Simulation summary

r2SCAN gives Al substituting for Si (next to 3 Hf, 1 Si and 5 Ti) in Hf2Ti3Si4 [P21/c] (12.5% Al) a density of states within about 0.4 eV of the Fermi level of 0.615 states/eV per atom.
PBEsol predicts that a neutral Ge-on-C antisite in Sc4InGeC2 [P-6m2] (32-atom cell) has a density of states within about 0.4 eV of the Fermi level of 0.522 states/eV per atom.
HSE06 gives germanium incorporated on the silicon sublattice (4-fold site) in Zr2NiSi2 [C2/m] (1 out of 12) a density of states within about 0.4 eV of the Fermi level of 0.387 states/eV per atom.
PBEsol+SOC gives Pt2In3 [P-3m1] a density of states within about 0.4 eV of the Fermi level of 0.249 states/eV per atom.
BEEF-vdW predicts that vanadium incorporated on the tantalum sublattice (10-fold site) in Ta2Ni3 [P4/nmm] (1 out of 16) has a density of states within about 0.4 eV of the Fermi level of 0.554 states/eV per atom.
r2SCAN+rVV10 predicts that a neutral iron vacancy in ZrTi3Fe4 [P4/mmm] (32 atoms per supercell) has a density of states within about 0.4 eV of the Fermi level of 0.338 states/eV per atom.
HSE06 gives phosphorus incorporated on the bismuth sublattice (9-fold site) in La7Bi3N2 [I4/mmm] (1 out of 6) a density of states within about 0.4 eV of the Fermi level of 0.594 states/eV per atom.
LDA gives P substituting for Sb in V6GeSb [Pm-3] (1 in 4) a density of states within about 0.4 eV of the Fermi level of 1.148 states/eV per atom.
r2SCAN predicts that In4GaAlSb6 [C2] has a density of states within about 0.4 eV of the Fermi level of 0.377 states/eV per atom.
PBEsol predicts that Na substituting for Ca in Ca2RuZn3 [R-3m] (1 in 8) has a density of states within about 0.4 eV of the Fermi level of 0.468 states/eV per atom.
r2SCAN-L predicts that Ga substituting for Ge in CuGeAsS [R3m] (1 in 13) has a density of states within about 0.4 eV of the Fermi level of 0.160 states/eV per atom.
rMS-RPBEl gives titanium incorporated on the zirconium sublattice in Hf2ZrRhAu2Al3 [Amm2] (1 out of 4) a density of states within about 0.4 eV of the Fermi level of 0.527 states/eV per atom.
PBEsol gives CaYPd6 [P4/mmm] a density of states within about 0.4 eV of the Fermi level of 0.775 states/eV per atom.
r2SCAN predicts that osmium incorporated on the iron sublattice (10-fold site) in Fe6B2Si [Immm] (1 out of 24) has a density of states within about 0.4 eV of the Fermi level of 0.600 states/eV per atom, a spin polarisation near the Fermi level of -35.06 %, a net spin moment of the cell of 52.18 μB and a largest spin moment on one atom of 2.626 μB.
HSE06 predicts that silicon incorporated on the arsenic sublattice (site 2 of 2) in La6GeAs3S2 [P-1] (1 out of 9) has a density of states within about 0.4 eV of the Fermi level of 0.190 states/eV per atom.
PBEsol predicts that tin incorporated on the tungsten sublattice (site 1 of 3) in ditungsten trinitride [Cm] (1 out of 12) has a density of states within about 0.4 eV of the Fermi level of 0.209 states/eV per atom.
HSEsol gives antimony incorporated on the germanium sublattice in BaMg2Zn2Ge2 [R-3m] (1 out of 8) a density of states within about 0.4 eV of the Fermi level of 0.181 states/eV per atom.
r2SCAN gives Ba2Au3Si [Pmm2] a density of states within about 0.4 eV of the Fermi level of 0.522 states/eV per atom.
MS-B86bl gives Co3NiSi8 [P4/mmm] a density of states within about 0.4 eV of the Fermi level of 0.269 states/eV per atom.
r2SCAN gives yttrium incorporated on the strontium sublattice (16-fold site) in Sr3Ag11 [C2/m] (1 out of 6) a density of states within about 0.4 eV of the Fermi level of 0.353 states/eV per atom.
HSE06 gives cobalt incorporated on the copper sublattice in Cu2NiAsS4 [I-42m] (1 out of 8) a density of states within about 0.4 eV of the Fermi level of 0.347 states/eV per atom.
HSE06 gives the neutral oxygen interstitial in Ta2W3Mo3 [Pmm2] (32 atoms per supercell) a density of states within about 0.4 eV of the Fermi level of 0.361 states/eV per atom.
BEEF-vdW predicts that BaSrPd2Zn2 [P-3m1] has a density of states within about 0.4 eV of the Fermi level of 0.414 states/eV per atom.
TM gives a neutral native cobalt interstitial in SrRhCoO6 [P312] (27 atoms per supercell) (remark: doubtful: the average over energy may be far from the value at the Fermi level itself, and can even change the other way) a density of states within about 0.4 eV of the Fermi level of 0.590 states/eV per atom and a spin polarisation near the Fermi level of -16.95 %.
AM05 gives Cd substituting for Sn (site 1 of 3) in Ba2Pt3AgSn4 [P-4m2] (1 in 16) a density of states within about 0.4 eV of the Fermi level of 0.525 states/eV per atom.
optB88-vdW predicts that a neutral platinum vacancy (5-fold site) in Sr2Pt3Ga4Sn [P-4m2] (30 atoms per supercell) has a density of states within about 0.4 eV of the Fermi level of 0.461 states/eV per atom.
r2SCAN predicts that Ru6GeSi5 [Pmmm] has a density of states within about 0.4 eV of the Fermi level of 0.153 states/eV per atom.
HSE06 predicts that neutral magnesium on the indium site in Ca3Mg3In2 [P-62m] (24 atoms per supercell) has a density of states within about 0.4 eV of the Fermi level of 0.483 states/eV per atom.
optB88-vdW predicts that rocksalt indium phosphide [Fm-3m] has a density of states within about 0.4 eV of the Fermi level of 0.522 states/eV per atom.
HSE12s predicts that LiNi14Au5 [I4/m] (remark: doubtful: the run may have ended in a false, metastable or unconverged electronic or spin state) has a density of states within about 0.4 eV of the Fermi level of 0.237 states/eV per atom, a spin polarisation near the Fermi level of -11.46 % and a largest spin moment on one atom of 1.034 μB.
BEEF-vdW gives In3O4 [I41/amd] a density of states within about 0.4 eV of the Fermi level of 0.199 states/eV per atom.
LDA gives HfNi2Si2 [I4/mmm] a density of states within about 0.4 eV of the Fermi level of 0.562 states/eV per atom.